a free-standing (100) film of 6 cation layers cut from brookite (Pbca) TiO2, indexed on a 9.2 × 5.4 × 5.1 Å cell, with 1 × (3 O replaced by 2 N) on each face per 28 Å² cell; r2SCAN+rVV10 (remark: not checked against measurements); mean nearest-neighbor cation–anion distance in cation layer 1 from the surface (two-face average): 1.905 Å; mean nearest-neighbor cation–anion distance in cation layer 2 from the surface (two-face average): 2.000 Å; mean nearest-neighbor cation–anion distance in cation layer 3 from the surface (two-face average): 1.942 Å
M-phase (P21/c) HfO₂ (001) film with 6 layers of metal ions and vacuum on both sides, 26 Å² surface cell, 1 NH₃ added to each of the top and bottom faces; r2SCAN+rVV10 (remark: not checked against measurements; sensitive to the arrangement of H); average bond length in cation layer 1 from the surface with the higher vacuum level: 2.122 Å; average bond length in cation layer 2 from the surface with the higher vacuum level: 2.123 Å; average bond length in cation layer 3 from the surface with the higher vacuum level: 2.125 Å; average bond length in cation layer 4 from the surface with the higher vacuum level: 2.125 Å; average bond length in cation layer 5 from the surface with the higher vacuum level: 2.124 Å; average bond length in cation layer 6 from the surface with the higher vacuum level: 2.120 Å
M-phase (P21/c) ZrO₂ (-111) film with 5 layers of metal ions and vacuum on both sides, 44 Å² surface cell, 1 × (one O swapped for 2 F) on each of the top and bottom faces; r2SCAN+rVV10 (remark: not checked against measurements); mean nearest-neighbor cation–anion distance in cation layer 1 from the surface (two-face average): 2.135 Å; mean nearest-neighbor cation–anion distance in cation layer 2 from the surface (two-face average): 2.145 Å; mean nearest-neighbor cation–anion distance in cation layer 3 from the surface (two-face average): 2.143 Å
unsupported 6-cation-layer slab model of the rutile (P42/mnm) GeO₂ (100) surface, adsorbate-free; r2SCAN+rVV10 (remark: not checked against measurements); mean nearest-neighbor cation–anion distance in cation layer 1 from the surface (two-face average): 1.861 Å; mean nearest-neighbor cation–anion distance in cation layer 2 from the surface (two-face average): 1.885 Å; mean nearest-neighbor cation–anion distance in cation layer 3 from the surface (two-face average): 1.888 Å
M-phase (P21/c) Hf₀.₅Zr₀.₅O₂ (001) film with 8 layers of metal ions and vacuum on both sides, Hf and Zr alternating from plane to plane, clean and uncapped; r2SCAN+rVV10 (remark: not checked against measurements); average bond length in cation layer 1 from the surface with the higher vacuum level: 2.062 Å; average bond length in cation layer 2 from the surface with the higher vacuum level: 2.125 Å; average bond length in cation layer 3 from the surface with the higher vacuum level: 2.131 Å; average bond length in cation layer 4 from the surface with the higher vacuum level: 2.132 Å; average bond length in cation layer 5 from the surface with the higher vacuum level: 2.132 Å; average bond length in cation layer 6 from the surface with the higher vacuum level: 2.130 Å
a free-standing (101) film of 6 cation layers cut from rutile (P42/mnm) SnO2, with 1 × (O replaced by 2 F) on each face per 27 Å² cell; r2SCAN+rVV10 (remark: not checked against measurements); mean nearest-neighbor cation–anion distance in cation layer 1 from the surface (two-face average): 2.021 Å; mean nearest-neighbor cation–anion distance in cation layer 2 from the surface (two-face average): 2.062 Å; mean nearest-neighbor cation–anion distance in cation layer 3 from the surface (two-face average): 2.061 Å
a free-standing (10-10) film of 2 cation layers cut from wurtzite (P63mc) AlN, bare; r2SCAN+rVV10 (remark: not checked against measurements; it may have no barrier to the lower form; only metastable); mean nearest-neighbor cation–anion distance in cation layer 1 from the surface (two-face average): 1.825 Å
unsupported w-GaN(0001) film (P6_3mc, 7 cation layers), adsorbate-free; r2SCAN+rVV10 (remark: not checked against measurements); mean nearest-neighbor cation–anion distance in cation layer 1 from the polarization's positive face: 1.939 Å; mean nearest-neighbor cation–anion distance in cation layer 2 from the polarization's positive face: 1.948 Å; mean nearest-neighbor cation–anion distance in cation layer 3 from the polarization's positive face: 1.943 Å; mean nearest-neighbor cation–anion distance in cation layer 4 from the polarization's positive face: 1.943 Å; mean nearest-neighbor cation–anion distance in cation layer 5 from the polarization's positive face: 1.942 Å; mean nearest-neighbor cation–anion distance in cation layer 6 from the polarization's positive face: 1.933 Å